Simulation summary

Q: What does HSE give for a vacancy–beryllium defect pair (Vac_O–Be_Ga) in β-gallium(III) oxide (space group C2/m) (ground-state structure at each charge state q) (remark: not checked against measurements)?
A: The hydrostatic strain-induced shift in formation energy for charge state q = -1 at ΔV/V = -1.5%, with E_F at the valence band maximum is -47 meV, the hydrostatic strain-induced shift in formation energy for charge state q = -1 at ΔV/V = +1.5%, with E_F at the valence band maximum is 32 meV, the formation energy at -2% (001) biaxial strain relative to the unstrained crystal, charge state -1, Fermi level at the valence band maximum is -184 meV, the formation energy at +2% (001) biaxial strain relative to the unstrained crystal, charge state -1, Fermi level at the valence band maximum is 35 meV, the ΔE_f (q = -1, E_F = E_VBM) at -1% strain under uniaxial stress along [100] is 72 meV and the ΔE_f (q = -1, E_F = E_VBM) at +1% strain under uniaxial stress along [100] is -76 meV.

Q: What does DD-r2SCAN give for a lanthanum-on-zirconium substitution (La_Zr) in monoclinic zirconium dioxide (space group P21/c) (spin state with total moment 3 μB for defect charge +2 and 2 μB for defect charge +1) (remark: the same atoms are lower as another defect; such values missed their lab check)?
A: The accepting-mode phonon energy ħΩ for charge state +2, along the +2/+1 configuration coordinate is 33 meV, the relaxation energy in charge state +1, from the equilibrium geometry of charge state +2 is 1.36 eV, the electron–phonon coupling strength (Huang–Rhys factor) in charge state +1, from the geometry of charge state +2 is 33, the accepting-mode phonon energy ħΩ for charge state +1, along the +2/+1 configuration coordinate is 36 meV and the emission FWHM at 0 K for electron capture in charge state +2 is 0.58 eV.